First-principles data

With r²SCAN, we obtain for AgGaAl2 (space group C2/c) a lightness (L*) of 91, an a* coordinate in CIELAB color space of 1, a CIE b* of -1 and a CIELAB chroma of 1. Calculations on LaPd6Sn4 (space group P-6m2) with r²SCAN yield a lightness (L*) of 77, an a* coordinate in CIELAB color space of -1, a CIE b* of 5 and a CIELAB chroma of 5. Calculations on TiNb2Ir5 (space group Pbam) with r²SCAN yield a lightness (L*) of 80, an a* coordinate in CIELAB color space of 1, a CIE b* of -2 and a CIELAB chroma of 2. Calculations on hexagonal Nd1 Zn5 (space group P6/mmm) with r²SCAN yield a lightness (L*) of 79, an a* coordinate in CIELAB color space of 1, a CIE b* of -2 and a CIELAB chroma of 3. With r²SCAN, we obtain for Ba2SrGa2Sn2 (space group Immm) a lightness (L*) of 74, an a* coordinate in CIELAB color space of -5, a CIE b* of -1 and a CIELAB chroma of 5. With r²SCAN, we obtain for tetragonal La2 P1 Pd4 Sb3 (space group P-4m2) a lightness (L*) of 74, an a* coordinate in CIELAB color space of -1, a CIE b* of 2 and a CIELAB chroma of 2. Calculations on YMg9Ag3 (space group C2/m) with r²SCAN yield a lightness (L*) of 85, an a* coordinate in CIELAB color space of -1, a CIE b* of -1 and a CIELAB chroma of 1. With r²SCAN, we obtain for CaPt2Ga2 (space group P4/nmm) a lightness (L*) of 86, an a* coordinate in CIELAB color space of -3, a CIE b* of 11 and a CIELAB chroma of 11. Calculations on monoclinic Cu1 Pt1 Te4 (space group P2/m) with r²SCAN+rVV10 yield a lightness (L*) of 79, an a* coordinate in CIELAB color space of -2, a CIE b* of 3 and a CIELAB chroma of 4. Calculations on hexagonal Ge2 Pt6 Si1 (space group P-62m) with r²SCAN yield a lightness (L*) of 81, an a* coordinate in CIELAB color space of -3, a CIE b* of 4 and a CIELAB chroma of 5. Calculations on orthorhombic Si3 V12 W1 (space group Pmmm) with r²SCAN yield a lightness (L*) of 82, an a* coordinate in CIELAB color space of 1, a CIE b* of 1 and a CIELAB chroma of 2. Calculations on Y2Sc2O (space group P4/mmm) with r²SCAN yield a lightness (L*) of 74, an a* coordinate in CIELAB color space of -3, a CIE b* of 1 and a CIELAB chroma of 3. Calculations on monoclinic As1 P2 Te3 Y6 (space group C2/m) with r²SCAN+rVV10 yield a lightness (L*) of 58, an a* coordinate in CIELAB color space of 0.00, a CIE b* of -4 and a CIELAB chroma of 4. With r²SCAN, we obtain for tetragonal Ir4 La2 Si3 Ti1 (space group P-4m2) a lightness (L*) of 73, an a* coordinate in CIELAB color space of -1, a CIE b* of -3 and a CIELAB chroma of 3. Calculations on hexagonal Pd2 Rh1 Sc3 Sn3 (space group P-62m) with r²SCAN yield a lightness (L*) of 78, an a* coordinate in CIELAB color space of -2, a CIE b* of 6 and a CIELAB chroma of 7. With r²SCAN, we obtain for hexagonal Ga3 Ru1 Y2 (space group P6_3/mmc) a lightness (L*) of 75, an a* coordinate in CIELAB color space of 1, a CIE b* of 1 and a CIELAB chroma of 2.